DFT results

Within HSE, W replacing Ta (W_Ta) (site 3 of 3) in rhombohedral Ta5V2C7 in R-3m, #166 (doped with 6.67% tungsten) is found to have a mean density of states in a window of roughly ±0.4 eV centred on E_F of 0.298 states/eV per atom.
N replacing O (N_O) (next to 2 Sc, 1 V and 1 Zn) in orthorhombic ScZnVO4 in Imma, #74 (1 of 16 replaced) was studied in BEEF-vdW, where its spin polarisation in the vicinity of the Fermi level equals 97.41 %, its total magnetic moment per cell equals 7 μ_B and its largest atomic spin magnetic moment equals 1.805 μ_B.
A neutral Te interstitial (Te_i) in monoclinic Sn2BiSb3Te8 in Cm, #8 (42-atom cell, μ_i = μ_i(pure element)) was studied in rVV10, where its defect formation enthalpy ΔH_f equals 1.53 eV.
orthorhombic Ba2SrPd in Immm, #71 was studied in GGA-PBEsol, where its K_0 equals 14 GPa.
Within LDA, a (11-20)-oriented surface of rhombohedral CoCu2Al4 in R-3m, #166 (6.9 Å thick) (remark: doubtful: it includes the strain energy of another functional's geometry) is found to have a surface energy of 1.60 J/m2.
The (110) surface of V5Mo3 in P4/mmm (6.4 Å film) was studied in r²SCAN, where its workfunction equals 4.80 eV.
rhombohedral Sr2YAsO6 in R-3, #148 was studied in r²SCAN, where its a equals 5.697 angstrom and its lattice parameter c equals 13.80 angstrom.
Within r2SCAN+D3(BJ), rhombohedral LaAlB2O6 in R-3, #148 is found to have a computed width of the largest electronic gap close to E_F of 5.285 eV and a computed HOMO-LUMO gap of 5.285 eV.